DFT results

- a free-standing (100) film of 6 cation layers cut from non-polar orthorhombic (Pbcn) HfO2, indexed on a 4.9 × 5.7 × 5.2 Å cell, with 1 H2O taken up on each face per 30 Å² cell: r2SCAN+rVV10 (remark: not checked against measurements) change from the bulk in the spacing between cation layers 1 and 2 (counted from the surface, mean of both faces) 0.2 %, change from the bulk in the spacing between cation layers 2 and 3 (counted from the surface, mean of both faces) -0.1 %, change from the bulk in the spacing between cation layers 3 and 4 (counted from the surface, mean of both faces) -0.2 %
- unsupported 2-cation-layer ZrO2 (110) slab cleaved from the tetragonal P42/nmc phase, orientation given for a 3.6 × 3.6 × 5.2 Å bulk cell, each surface carrying 2 adsorbed H2O per 26 Å²: HSE06 on r2SCAN+rVV10 geometries (remark: this method missed its lab check; sensitive to the arrangement of H; the k-mesh can miss a band edge) ionisation energy (from the bulk band edge, mean of both faces) 6.75 eV